First-principles data

Co7Al in Fm-3m | PET-OMat-S (machine-learned potential) | bulk elastic modulus 150 GPa
TaZrCGe in #187 | MACE-MPA-0 (machine-learned potential) | bulk elastic modulus 191 GPa